DFT results

We ran transition-state theory on ωB97M-V//PBE0-D3(BJ) on the gas-phase reaction InH2F → InH + HF (remark: not checked against measurements) and found that its log10 of the high-pressure rate constant in s⁻¹ (200 °C) is -6.9, its log10 of the high-pressure rate constant in s⁻¹ (300 °C) is -3.4 and its log10 of the high-pressure rate constant in s⁻¹ (400 °C) is -0.8.
We ran r2SCAN+rVV10 on the band of the O-H stretch of OH bonded to three In (one mode per cell) at the reacting site after the step O-H* + MoO2Cl2 → O-MoO2Cl* + HCl on bixbyite In2O3(111) hydroxylated to 3.4 bridging OH groups per nm² (cell area 1.8 nm²) (remark: such values missed their lab check in r2SCAN+rVV10; the product may have lower forms) and found that its harmonic wavenumber is 3788 cm-1, its anharmonic wavenumber (Morse estimate) is 3601 cm-1 and its harmonic wavenumber with D in place of H is 2758 cm-1.
We ran PBEsol on the band of the bend of OH bonded to Si (mixed with the Si-O stretch of OH bonded to Si; motion of the slab's own bonds; one mode per cell) at the reacting site before the step O-H* + SiMe3(OEt) → O-SiMe3* + EtOH on amorphous SiO2 with 4.1 OH per nm² (1.5 nm² cell) (remark: such values missed their lab check in r2SCAN+rVV10; one small patch, and a learned potential made the glass; less sure, as it couples to atoms that were held) and found that its harmonic wavenumber is 852 cm-1.
We ran r2SCAN+rVV10 on wurtzite GaN with Zn on 16.7% of the cation sites and Ta on 8.33% of the cation sites (stress-free, one quasi-random Ga36Zn8Ta4N48 cell) and found that its volume per cation site is 23.28 Å³, its c/a ratio is 1.619 and its mean internal parameter u is 0.3772.
We ran binary-encounter-Bethe (BEB) theory on Hartree-Fock orbitals with an ωB97M-V threshold on gaseous AlEt2Cl (name: chlorodiethylaluminium) (remark: not checked against measurements) and found that its electron-impact ionization rate coefficient (Maxwellian electrons, kT = 2 eV) is 3.5e-16 m³/s, its electron-impact ionization rate coefficient (Maxwellian electrons, kT = 3 eV) is 3.1e-15 m³/s, its electron-impact ionization rate coefficient (Maxwellian electrons, kT = 5 eV) is 2.2e-14 m³/s and its electron-impact ionization rate coefficient (Maxwellian electrons, kT = 10 eV) is 1.2e-13 m³/s.
When the reaction Al(HCOO)2* + F* → Al vacancy + AlF(HCOO)2(g) at a top Al atom (originally bonded to 5 F) on α-AlF3(01-12), five-coordinated site (1.92 nm² surface cell) is calculated with ωB97M-V//r2SCAN+rVV10 (remark: not checked against measurements; a state may be metastable), the desorption energy of the etch product is 6.34 eV.
When the gas-phase reaction TiCp(NMe2)3 + NH3 → Ti(NH2)(NMe2)3 + CpH is calculated with ωB97M-V//PBE0-D3(BJ) (remark: not checked against measurements; the barrier from the reactants' complex may be much higher), the activation enthalpy at 298 K (one step, from separated reactants) is 125.4 kJ/mol, the Gibbs energy of activation at 298 K and 1 bar (one step, from separated reactants) is 165 kJ/mol, the Gibbs energy of activation at 500 K and 1 bar (one step, from separated reactants) is 195 kJ/mol and the Gibbs energy of activation at 700 K and 1 bar (one step, from separated reactants) is 224 kJ/mol.
When AP-stacked bilayer ZrSe2 along the sliding path from AbC AcB to AbC BaC (biaxial strain of +2%, stacking sequence read from the bottom up, capital letters denote anions) is calculated with rev-vdW-DF2 (remark: the same calculation in r2SCAN+rVV10 missed its lab check; sensitive to the choice of valence shells), the width of a shear domain wall (Frenkel-Kontorova model) is 4.27 nm.
We ran ωB97X-D3(BJ) on the reactant complex of the gas-phase reaction CH3C(O)OH + Si(O)(OSiH3)2 → Si(OH)(OSiH3)2(OC(O)(CH3)) (singlet; second reactant: a molecular model of a silanone, which is an Si=O; surface modeled: silica) and found that its entropy at 298 K and 1 bar relative to the separated reactants is -183.3 J/(mol K), its H-O distance (additional bond between the two reactants) is 1.50 Å, its H-O Mayer bond order (additional bond between the two reactants) is 0.18 and its total Hirshfeld charge on the first reactant's atoms is 0.32 e.
We ran PBE0-D3(BJ) on gaseous BH3(PMe3) and found that its B-H distance (centre to ligand) is 1.213 Å, its B-P distance (centre to ligand) is 1.893 Å, its intrinsic atomic orbital charge on the central B is -0.74 e and its Bader charge on the central B is 1.65 e.
We ran ωB97X-D3(BJ) on gaseous Si(nPr)Cl⁻ (doublet, anion of: chloro(propyl)silicon) and found that its zero-point energy is 2.572 eV.
When CH3CH2OH(ads) → CH3CH2O(ads) + H(ads) on Rh(111) at a Cl precoverage of 6.0 nm⁻² (surface cell area 1.01 nm²) is calculated with optB88-vdW//rev-vdW-DF2 (remark: the same calculation in rev-vdW-DF2 missed its lab check on clean surfaces' barriers; any barrier to entering the layer is left out), the energy of the transition state relative to the gas-phase reactant is 0.17 eV.
We ran PBEsol on HSE06 geometries on a Zn_Si center in beta-Si3N4 (charge -1, spin 1/2, about Cs symmetry, nucleus: N with 3 Si at 1.72 to 1.74 Å, 2.77 Å from the atom with the most spin, mean of 2 alike) and found that its isotropic ¹⁴N hyperfine coupling a is 0.40 MHz, its axial ¹⁴N hyperfine coupling b (A∥ = a + 2b) is 1.30 MHz, its quadrupole coupling eQVzz/h of ¹⁴N is -2.13 MHz and its net spin on the atom (in its Voronoi cell) is 0.021 electrons.
When the band of the bend of OH bonded to two Al (the 6th highest in wavenumber of 6 such; one mode per cell) on a-Al2O3 with 7.2 surface OH sites per nm² (cell area 1.1 nm²) is calculated with PBEsol (remark: such values missed their lab check in r2SCAN+rVV10; one small patch, and a learned potential made the glass), the harmonic wavenumber is 756 cm-1.
When the reaction O-H* + HfCl4 → O-HfCl3* + HCl on Si(100)-(2×1) surface with one OH and one H per dimer and all OH groups aligned on one side of the row (1.18 nm² supercell) is calculated with r2SCAN+rVV10, the length of the new Hf-O bond in the product is 1.92 Å.
When a H_C center in zinc-blende SiC (q = +1, H relaxed into a vacancy–H_i-like complex, phonon–electron scattering omitted, n_def = 1 × 10^20 cm^-3) is calculated with HSE06 (partly with r2SCAN force constants) + T-matrix and Boltzmann transport (remark: the same calculation in r2SCAN missed its lab check on dopants that give free carriers; the defect's scattering is probably a little low; may not be converged in the phonon mesh; from a small supercell, whose images affect the defect strongly), the lattice thermal conductivity at 300 K (with only the defect's force-constant change) is 176 W/(m K).